{"compound": "Cd₆Se₅Te", "space_group": "R3", "method": "PW91", "theoretical lowest direct band-gap energy E_dir [eV]": 0.632}